formula; space group; case; theory; remark; ⟨d⟩ from the As site to its 4 NNs [Å]
GaAlNAs; Cc; -; DFT-r2SCAN; -; 2.418
GaIn2Cd3As3S3; Cm, No. 8; -; DFT-r2SCAN; -; 2.572
Ba3As2O8; R-3m, No. 166; constrained to the Ba3V2O8 lattice; DFT-r2SCAN; doubtful: two programs disagree under PBEsol; 1.696
ordered In0.5Ga0.25Al0.25As; Cm, No. 8; -; DFT-r2SCAN; -; 2.553
AuAsS2; Cm, No. 8; -; r2SCAN+D3(BJ); -; 2.315
Al3GaN3As; Cm, No. 8; -; DFT-r2SCAN; -; 2.281
In3GaAs3Sb; Pm; -; DFT-r2SCAN; -; 2.625
Al4GaInP2As4; Cm, No. 8; -; DFT-r2SCAN; -; 2.479
MgGeAs2O8; C2/m, No. 12; -; DFT-r2SCAN; -; 1.694
VAs4; C2/c; -; DFT-PBEsol; -; 2.469